{"compound": "rhombohedral Hf1 Mg2 O6 Ti1", "space_group": "R3", "system": "[0001] axis strained uniaxially by +0.75%", "method": "SevenNet-0 (machine-learned potential)", "V/N [Å3/atom]": 11}